First-principles data

At the r2SCAN+rVV10 level, a parallel bilayer of GaSe with its upper layer shifted 5/12 of the cell's long diagonal from AbbA AbbA stacking (at -2% biaxial strain, sites lettered from the bottom, anions in capitals, AbbA BccB is at 1/3) (remark: not checked against measurements) shows an energy relative to AbbA BccB stacking of 6.87 meV per unit cell, an interlayer spacing between the facing atomic planes of 3.399 Å and an electrostatic potential step (vacuum above minus below) of -11.0 mV.